First-principles data

formula, space group, case, functional, remark, formation energy from the elements [eV/atom]
SnPtO, "Pca21, #29", -, r2SCAN, -, -0.76
Pt2Pd2Ni2AlGa, Pmmm, 2 + 2 superlattice, PBEsol, -, -0.53
Ti4MnCr, Cmme, 2 + 2 superlattice, PET-OMat-S (machine-learned potential), -, -0.09
MnCdSe2, P-3m1, 3 + 3 superlattice, MACE-MPA-0 (machine-learned potential), not the ground state, -0.43
NbLiO2, "P63/mmc, #194", -, r2SCAN, -, -2.67
MoVC2, "P3m1, #156", periodic 4/4 multilayer, LDA, doubtful: it includes the strain energy of another functional's geometry, -0.16
V2KCsN4, "F-43m, #216", -, PBEsol, doubtful: two programs disagree under PBEsol, -0.78
antiperovskite SnBa3O, "Pm-3m, #221", -, LAK, doubtful: it includes the strain energy of another functional's geometry, -1.55
In2Cd2AgNaS6, "Pm, #6", periodic 1/1 multilayer, r2SCAN, -, -0.79
CrTiLiNaSe4, "P2, #3", periodic 2/2 multilayer, r2SCAN, -, -1.24
CoRhWMo, "Pmmm, #47", periodic 2/2 multilayer, HSE06, -, 0.13
Sc2RuLi, Fm-3m, -, optB86b-vdW, doubtful: it includes the strain energy of another functional's geometry, -0.34
Pt3Rh3Mg4In2, P4/mmm, 1 + 1 superlattice, HSE06, -, -0.80
SnMg2GeO6, "Amm2, #38", periodic 2/2 multilayer, PBEsol, -, -2.09
Lu2NiIrAl4, Amm2, 1 + 1 superlattice, r2SCAN, -, -0.81
Y3Sc3Zn2N2, R-3m, 2 + 2 superlattice, PET-MAD-S 1.6 (machine-learned potential), -, -0.98